Simulation summary

Formula, Symmetry, Theory, Remark, Energy of mixing from Si2GeO6 and GeC2O6 in the C222 structure [meV/atom]
monoclinic CGeO₆Si, P2, DFT-LDA, doubtful: the cell and its end members may not have kept one structure, -23.79